DD-PBE0+SOC gives TlVOBr3Cl (P1) a theoretical band gap of 1.1 eV.
PBEsol+DMFT predicts that Nb3P2 (P4/mbm) has a theoretical band gap of 0.0 eV.
rVV10 gives Zr3Se2Te4 (P-3m1) an elastic constant C33 of 43.37 GPa, an elastic constant C44 of 13.45 GPa and a Poisson's ratio (Hill average) of 0.236.
GAM gives Hg3SSe2 (Cc) a volume of 31 Å³/atom.
PBEsol gives BaSnTe2 (R-3m) (remark: without LO-TO splitting) a top optical phonon of 117 cm-1.
SCAN+rVV10 gives TiP-type ZrAs (P63/mmc) (+1.8% shear strain between [11-20] and [0001]) a density of states within about 0.2 eV of the Fermi level of 0.303 states/eV per atom, an energy relative to the unstrained cell of 2.410 meV/atom and a shear stress of 2.119 GPa.
PBEsol gives InScZnO4 (R3m) an energy of formation of -2.3 eV/atom.
LDA predicts that Al4PAs2Sb (P-42m) has a mean electron mass of 0.19 m_e.
Stillinger-Weber (force field) predicts that Zn7SeS5Te (Cm) has a volume of 22 Å³/atom.
r²SCAN predicts that BaLaCd2Zn2 (P-3m1) (at the lattice parameters of BaLaAu2Zn2) has a mean distance to the nearest neighbour of 2.906 Å and a mean distance from the Cd site to its 3 nearest neighbours of 2.676 Å.
v2-sregTM predicts that MgLi2SnTe4 (I-4) has a mean electron mass of 0.58 m_e.
r²SCAN predicts that CsRb3Sr2Ca2As4 (Fmm2) has an energy of formation of -1.0 eV/atom.
PBEsol gives YMgAl (Imma) a phonon-limited resistivity at 300 K of 30 μΩ cm.
LDA predicts that ScNb3Zr2 (P-62m) (remark: doubtful: it includes the strain energy of another functional's geometry) has an energy of formation of 0.3 eV/atom.
SG4 predicts that Ru2PtIn (I4/mmm) has a density of states within about 0.2 eV of the Fermi level of 0.986 states/eV per atom and a mean Fermi velocity of 3.009 10⁵ m/s.
HSE06+D3 gives Cd2Al2S2Se3 (P-3m1) a lowest optical phonon at the zone centre (negative if imaginary) of 34.46 cm⁻¹.
PBEsol predicts that ordered Ta2.5Nb1.5Au (Amm2) has a bulk modulus of 198 GPa.
PBEsol gives BeHg4S3Te2 (R3m) an energy of formation of -0.1 eV/atom.
PET-OMat-S (machine-learned potential) predicts that Ti3Ni2PdGe3 (Amm2) has a bulk modulus of 152 GPa.
HSE06 predicts that In2GaAlSe4 (C2) (remark: without LO-TO splitting) has a top optical phonon of 363 cm-1.
PBEsol gives Ga5AlP4As2 (P3m1) (uniaxially strained by -2% along [11-20]) (remark: without LO-TO splitting) a top optical phonon of 457 cm-1.
LDA gives Ba2Sr2Cd4Si3Ge (I4mm) (at the lattice parameters of Ba2Sr2Mg4Si3Ge) a density of states within about 0.4 eV of the Fermi level of 0.255 states/eV per atom.
r²SCAN gives Al4CSO3 (Cmc21) a volume of 13 Å³/atom.
HSE12 predicts that TiHf2Nb3C3 (R3) has a density of states within about 0.2 eV of the Fermi level of 0.708 states/eV per atom.
mBEEF predicts that BeCdO2 (I-42d) has a theoretical smallest direct gap of 2.094 eV.
HISS predicts that MgGa2GeN4 (Pmm2) (remark: without LO-TO splitting) has a top optical phonon of 833 cm-1.
PBEsol gives NaHfS2 (R-3m) an energy of formation of -1.5 eV/atom.
HSE06 gives MgZrNi2 (Amm2) (remark: doubtful) a mean Fermi velocity of 3.706 10⁵ m/s.
HSE06 predicts that LiBaSb (P63/mmc) has a theoretical band gap of 1.3 eV.
PBEsol gives Sr2Au2NiO2Se2 (I4/mmm) (remark: doubtful) a largest spin moment on one atom of 0.307 μB.
PBEsol+SOC predicts that InGaPSb (P3m1) (under biaxial strain of -1% in the (0001) plane) has a density of states within about 0.2 eV of the Fermi level of 0.160 states/eV per atom and a mean Fermi velocity of 3.427 10⁵ m/s.
AM05 predicts that BeTe (P42/mnm) has a theoretical band gap of 2.0 eV. Experimentally, BeTe (F-43m) has a band gap of 2.8 eV.